Computed values

Within r2SCAN, Sc$_3$S$_2$ (R-3m) ((10-10)-plane biaxial strain: -4.5%, cell clamped out of plane) is found to have a density of states within about 0.2 eV of the Fermi level of 0.825 states/eV per atom, an energy relative to the unstrained cell of 62.49 meV/atom and a mean in-plane stress, positive in tension of -12.25 GPa.